First-principles data

When Hg8CdMgS8Se2 [No. 5] is calculated with DFT-r2SCAN, the energy of mixing from MgHg4S4Se and CdHg4S4Se in the Imm2 structure is 0.432 meV/atom.